Simulation summary

When gaseous Ir(O)H (name: hydridooxoiridium) is calculated with G0W0@ωB97X-D3(BJ)//ωB97X-D3(BJ) (remark: not checked against measurements), the binding energy of the occupied level numbered 13 from the HOMO, degenerate sets counted once is 28.4 eV and the binding energy of the occupied level numbered 14 from the HOMO, degenerate sets counted once is 30.0 eV. We ran G0W0@ωB97X-D3(BJ)//ωB97X-D3(BJ) on gaseous SiH(OMe)2 (name: hydridodimethoxosilicon) (remark: not checked against measurements) and found that its binding energy of the occupied level numbered 13 from the HOMO, degenerate sets counted once is 16.1 eV, its binding energy of the occupied level numbered 14 from the HOMO, degenerate sets counted once is 16.6 eV, its binding energy of the occupied level numbered 15 from the HOMO, degenerate sets counted once is 18.1 eV, its binding energy of the occupied level numbered 16 from the HOMO, degenerate sets counted once is 22.8 eV, its binding energy of the occupied level numbered 17 from the HOMO, degenerate sets counted once is 31.2 eV and its binding energy of the occupied level numbered 18 from the HOMO, degenerate sets counted once is 31.7 eV.